DFT results

* LiZrCu4 (F-43m), +4.5% shear strain between [110] and [001]: r2SCAN (remark: without LO-TO splitting) highest phonon wavenumber at q = 0 (without LO–TO splitting) 374 cm⁻¹
* Cu2NiAg (Pmm2): PET-OMat-S (machine-learned potential) (remark: without LO-TO splitting) highest phonon wavenumber at q = 0 (without LO–TO splitting) 243 cm⁻¹